formula, symmetry, functional, energy of mixing from TaN and VN in the P-6m2 structure [meV/atom]
Ta2VN3 (tantalum vanadium nitride), R32, RPA@r²SCAN, 9.219